Computed values

At the DFT-HSE06 level, a Si dangling bond (backed by two Si and one Ge, a centre of the Pb family) with N in place of the Si near the interface of SiO₂ on Si₀.₅Ge₀.₅(001) with the in-plane lattice parameter of the Si₀.₅Ge₀.₅ fixed to that of Si (in the Si₀.₅Ge₀.₅, 0.9 Å away from interface 1) (remark: one site in one model; one charge is only metastable; this method missed its lab check) shows a 0/-1 CTL relative to the Si₀.₅Ge₀.₅ VBM of 1.36 eV, a 0/-2 CTL relative to the Si₀.₅Ge₀.₅ VBM of 1.23 eV and a -1/-2 CTL relative to the Si₀.₅Ge₀.₅ VBM of 1.10 eV.